Simulation summary

zinc-blende gallium arsenide, point defect Ag(Ga), charge -2, atom: As with 3 Ga at 2.40 Å and 1 Ag at 2.51 Å, 2.5 Å from the defect / DFT-r2SCAN / ground-state Bader charge of As -0.59 e / defect-induced change in the Bader charge on arsenic 0.08 e
bare β-Ga2O3 (010) surface, As atom (in AsH2; bonded to 2 H, and to 2 Ga of the surface) of reacted AsH3 (split into AsH2 (on Ga) and H (on O)), adsorption density 0.73 nm⁻² / r²SCAN on r²SCAN+rVV10 geometries (remark: the surface is metastable, as it has a lower form; other products may be lower) / ground-state Bader charge of As 0.20 e / atoms-in-molecules (AIM) charge on As with the core vacancy present and its charge counted 0.08 e / gain in QTAIM electron population of the adsorbate due to the core hole (exaggerates the charge transfer) 0.53